DFT results

* hexagonal TiAs (space group P6_3/mmc): HSE03 calculated energy gap 0.0 eV